DFT results

At the RPBE//r²SCAN+rVV10 level, the etch step (*N)SiF3 + HF(g) + MeOH(g) → *NH + CH3OH(g) + SiF4(g) (HF breaking the last Si-N back bond, with MeOH as the proton's relay; once the site has reacted with 2 HF; the site also has a dative bond) on β-Si$_{3}$N$_{4}$(0001) surface with 6.0 NH$_{2}$ groups and 6.0 NH groups per nm² (A$_{cell}$ = 1.50 nm²) (remark: not checked against measurements; the reference surface relaxed to a lower form) shows a co-adsorption energy of the two reactant molecules (negative if bound) of -0.38 eV and a ΔE (separated reactants → separated products) of -1.06 eV.